DFT results

- trigonal SrMn₂P₂ (space group P-3m1): MS0 (remark: doubtful) mean atomic volume 19.2 Å³ per atom
- trigonal In₆NP₄As (space group P3m1): LC-ωPBE mean atomic volume 23.1 Å³ per atom
- tetragonal ordered GaSb₀.₅P₀.₅ (space group P-4m2): r2SCAN+D3(BJ)-ATM mean atomic volume 24.0 Å³ per atom
- rhombohedral In₃AlAs₃Sb (space group R3m): DFT-HSE06 mean atomic volume 28.6 Å³ per atom
- In4AlP4As (space group Imm2): DFT-PBEsol mean atomic volume 24.8 Å³ per atom
- Ga5P3Sb2 (space group R3m), -0.8% uniaxial strain along [11-20]: DFT-HSE06 mean atomic volume 23.5 Å³ per atom
- cubic ScNbCo₄ (space group F-43m), -1% biaxial strain parallel to (110): PET-OMat-S (machine-learned potential) mean atomic volume 12.8 Å³ per atom
- monoclinic Hg₃Zn₃Se₂S₂Te₂ (space group Cm): optB88-vdW mean atomic volume 28.0 Å³ per atom